Relaxed structures from a DFT study of perovskite BaZrO3 with 1 Bi for Ba and 1 Na for Ba in 8 formula units; lowest arrangement found, stress-free

They can include metastable forms, forms that only their symmetry keeps from distorting, and reference structures, such as a clean host or a free molecule. Many lattices were held, and may come from another functional. Learned potentials proposed many of the starting structures, and made any amorphous part.

A crystal, started in the perovskite structure (Ba6BiNaZr8O24), loosely relaxed in PBEsol with the lattice free:
{"group": "P4mm", "cell": {"a": 8.348, "c": 8.339}, "sites": [["Ba", "1a", 0, 0, 0.4794], ["Ba", "1b", 0.5, 0.5, 0.0141], ["Ba", "2c", 0, 0.5, 0.4826], ["Ba", "2c", 0, 0.5, 0.9992], ["Bi", "1a", 0, 0, 0.9233], ["Na", "1b", 0.5, 0.5, 0.4345], ["O", "4d", 0.2337, 0.2337, 0.5013], ["O", "4d", 0.2649, 0.2649, 0.9976], ["O", "4e", 0, 0.2284, 0.7763], ["O", "4e", 0, 0.2598, 0.2451], ["O", "4f", 0.2285, 0.5, 0.7421], ["O", "4f", 0.253, 0.5, 0.2593], ["Zr", "4d", 0.2496, 0.2496, 0.2441], ["Zr", "4d", 0.2559, 0.2559, 0.7429]]}

A crystal, started in the perovskite structure (Ba6BiNaZr8O24), loosely relaxed in PBEsol with the lattice free:
{"group": "P4mm", "cell": {"a": 8.332, "c": 8.344}, "sites": [["Ba", "1a", 0, 0, 0.5191], ["Ba", "1b", 0.5, 0.5, 0.522], ["Ba", "2c", 0, 0.5, 0.0017], ["Ba", "2c", 0, 0.5, 0.5171], ["Bi", "1b", 0.5, 0.5, 0.0724], ["Na", "1a", 0, 0, 0.961], ["O", "4d", 0.2302, 0.2302, 0.0024], ["O", "4d", 0.2648, 0.2648, 0.4978], ["O", "4e", 0, 0.2482, 0.73], ["O", "4e", 0, 0.2717, 0.269], ["O", "4f", 0.2414, 0.5, 0.7588], ["O", "4f", 0.2711, 0.5, 0.219], ["Zr", "4d", 0.2438, 0.2438, 0.2528], ["Zr", "4d", 0.2495, 0.2495, 0.7592]]}

A crystal, started in the perovskite structure (Ba6BiNaZr8O24), relaxed in PBEsol with the lattice free:
{"group": "Pm", "cell": {"a": 8.355, "b": 8.294, "c": 8.36, "beta": 90.27}, "sites": [["Ba", "1a", 0.5066, 0, 0.9935], ["Ba", "1a", 0.5102, 0, 0.5014], ["Ba", "1a", 0.9974, 0, 0.9915], ["Ba", "1b", 0.5096, 0.5, 0.5053], ["Ba", "1b", 0.5151, 0.5, 0.9909], ["Ba", "1b", 0.9933, 0.5, 0.5083], ["Bi", "1a", 0.0601, 0, 0.4486], ["Na", "1b", 0.9712, 0.5, 0.9645], ["O", "1a", 0.2407, 0, 0.7797], ["O", "1a", 0.2526, 0, 0.2473], ["O", "1a", 0.7213, 0, 0.256], ["O", "1a", 0.7472, 0, 0.7524], ["O", "1b", 0.2299, 0.5, 0.2931], ["O", "1b", 0.2615, 0.5, 0.7128], ["O", "1b", 0.7353, 0.5, 0.7604], ["O", "1b", 0.7728, 0.5, 0.2404], ["O", "2c", 0.0018, 0.2093, 0.2632], ["O", "2c", 0.2391, 0.2073, 0.5004], ["O", "2c", 0.2529, 0.2693, 0.0026], ["O", "2c", 0.4973, 0.2439, 0.7494], ["O", "2c", 0.4976, 0.268, 0.2551], ["O", "2c", 0.7441, 0.2654, 0.5005], ["O", "2c", 0.7441, 0.2404, 0.002], ["O", "2c", 0.9994, 0.2662, 0.7574], ["Zr", "2c", 0.2479, 0.251, 0.752], ["Zr", "2c", 0.2546, 0.2607, 0.2423], ["Zr", "2c", 0.7535, 0.2496, 0.2492], ["Zr", "2c", 0.7544, 0.2486, 0.748]]}

A crystal, started in the perovskite structure (Ba6BiNaZr8O24), relaxed in r2SCAN+rVV10 with the lattice free:
{"group": "Pm", "cell": {"a": 8.373, "b": 8.322, "c": 8.387, "beta": 90.21}, "sites": [["Ba", "1a", 0.5054, 0, 0.9946], ["Ba", "1a", 0.5104, 0, 0.5016], ["Ba", "1a", 0.9972, 0, 0.9919], ["Ba", "1b", 0.5091, 0.5, 0.505], ["Ba", "1b", 0.5135, 0.5, 0.9908], ["Ba", "1b", 0.9937, 0.5, 0.5076], ["Bi", "1a", 0.0609, 0, 0.4496], ["Na", "1b", 0.9628, 0.5, 0.9632], ["O", "1a", 0.2408, 0, 0.775], ["O", "1a", 0.2516, 0, 0.2513], ["O", "1a", 0.7239, 0, 0.2528], ["O", "1a", 0.7487, 0, 0.7542], ["O", "1b", 0.2316, 0.5, 0.2892], ["O", "1b", 0.2625, 0.5, 0.7162], ["O", "1b", 0.7367, 0.5, 0.7582], ["O", "1b", 0.7731, 0.5, 0.2423], ["O", "2c", 0.0021, 0.2096, 0.2645], ["O", "2c", 0.2382, 0.21, 0.5004], ["O", "2c", 0.2529, 0.2647, 0.0028], ["O", "2c", 0.4975, 0.244, 0.7497], ["O", "2c", 0.4977, 0.2662, 0.2544], ["O", "2c", 0.7445, 0.263, 0.5004], ["O", "2c", 0.7462, 0.2437, 0.002], ["O", "2c", 0.9995, 0.2668, 0.7578], ["Zr", "2c", 0.2472, 0.2512, 0.7522], ["Zr", "2c", 0.2541, 0.2605, 0.2423], ["Zr", "2c", 0.754, 0.2496, 0.2491], ["Zr", "2c", 0.7544, 0.2485, 0.7479]]}

A crystal, started in the perovskite structure (Ba6BiNaZr8O24), relaxed in LDA with the lattice free:
{"group": "Pm", "cell": {"a": 8.279, "b": 8.232, "c": 8.302, "beta": 90.24}, "sites": [["Ba", "1a", 0.5048, 0, 0.9935], ["Ba", "1a", 0.5089, 0, 0.5013], ["Ba", "1a", 0.997, 0, 0.9912], ["Ba", "1b", 0.5097, 0.5, 0.505], ["Ba", "1b", 0.5129, 0.5, 0.9917], ["Ba", "1b", 0.9944, 0.5, 0.5089], ["Bi", "1a", 0.0585, 0, 0.4507], ["Na", "1b", 0.9564, 0.5, 0.965], ["O", "1a", 0.2347, 0, 0.7743], ["O", "1a", 0.2585, 0, 0.2517], ["O", "1a", 0.7187, 0, 0.2552], ["O", "1a", 0.7534, 0, 0.752], ["O", "1b", 0.2279, 0.5, 0.2915], ["O", "1b", 0.2674, 0.5, 0.7139], ["O", "1b", 0.7298, 0.5, 0.7609], ["O", "1b", 0.7794, 0.5, 0.237], ["O", "2c", 0.0026, 0.2043, 0.2611], ["O", "2c", 0.2363, 0.21, 0.5005], ["O", "2c", 0.2585, 0.2632, 0.0025], ["O", "2c", 0.4977, 0.2388, 0.7465], ["O", "2c", 0.4989, 0.2716, 0.258], ["O", "2c", 0.7421, 0.2407, 0.0015], ["O", "2c", 0.7477, 0.2668, 0.4999], ["O", "2c", 0.9994, 0.2735, 0.7617], ["Zr", "2c", 0.2472, 0.2516, 0.7522], ["Zr", "2c", 0.2547, 0.2599, 0.2431], ["Zr", "2c", 0.7539, 0.2487, 0.7477], ["Zr", "2c", 0.7539, 0.2497, 0.2488]]}
